First-principles data

Compound  Space group  Case  Theory  Remark  Result  measured
tetragonal Fe9Co2Mn  No. 123  -  MEAM (force field)  -  bulk modulus 185 GPa  -
trigonal Sn3In2Se6  No. 162  -  HSE06  doubtful: it includes the strain energy of another functional's geometry  formation energy -0.43 eV/atom  -
In2Al2BP5  Cm  -2.4% biaxial strain in the (010) plane  evGW0@r2SCAN  -  calculated smallest direct gap 1.539 eV  -
rhombohedral GaAl4P4As  No. 160  [0001], [11-20] shear strain component = +3.6%  LDA  -  electron effective mass 0.33 m_e  -
α-cristobalite SiO2  P41212  -  SCAN  -  calculated band gap 6.18 eV  SiO2 (phase not stated): band gap = 9.0 eV (indirect)
tetragonal YMnCuP2  No. 119  -  PBEsol+SOC  not the ground state  calculated band gap 0.00 eV  -
fcc copper  -  -  PET-OMat-S (machine-learned potential)  -  longitudinal speed of sound in a polycrystal 4.847 km/s; transverse speed of sound in a polycrystal 2.337 km/s; elastic Debye temperature 343.7 K  longitudinal speed of sound = 5.01 km/s (approximate), transverse speed of sound = 2250 m/s, or 2.25 km/s (polycrystal, ultrasonic), Debye temperature = 342 K (fcc, 0 K, calorimetric)
orthorhombic Pt3Ni3Mg2  No. 47  -  r2SCAN  -  magnetic moment 0.32 μB/atom  -
half-Heusler YNiBi  No. 216  +1% isotropic strain within the (001) plane  PBEsol  -  energy relative to the unstrained cell 2.630 meV/atom; mean in-plane stress, positive in tension 1.981 GPa  -
HgCd2S2Te  P3m1  -  AM05  doubtful: it includes the strain energy of another functional's geometry  formation energy -0.40 eV/atom  -
Cs3TlF4  R3m  -  PBEsol  -  volume 25.7 Å³/atom  -
monoclinic C2H6Zn  No. 14  at the lattice parameters of C2H6Hg  r2SCAN+D3(BJ)  -  electron effective mass 0.64 m_e  -
Sr2SiO4  I4/mmm  -  revTPSS  -  volume 12.1 Å³/atom  -
hexagonal TaPd2Al  No. 194  -  HSE06  doubtful: it includes the strain energy of another functional's geometry  formation energy -0.58 eV/atom  -
rhombohedral K2PbMo2O8  No. 166  at the lattice parameters of Tl2PbMo2O8  r2SCAN  -  hole mass (harmonic mean over directions) 1.223 m_e  -
tetragonal Cu3VS4  No. 121  -  r2SCAN  -  density 4.332 g/cm³; mean distance to the nearest neighbour 2.225 Å; lattice constant a 5.239 Å; lattice constant c 10.33 Å; mean distance from the S site to its first shell of neighbours 2.192 Å  Cu3VS4 (sulvanite, P-43m): density = 4 g/cm³ (specific gravity)